DFT results

formula  symmetry  case  theory  remark  relative enthalpy ΔH vs. the Pmn21 polymorph [meV per atom]
CdSiO₃  R-3, rhombohedral  at 2 GPa  MACE-MPA-0 (machine-learned potential)  -  -110.9
HAuO₂  Pnma, orthorhombic  at 10 GPa  revPBE+D3(BJ)  doubtful: it includes the strain energy of another functional's geometry  -65.81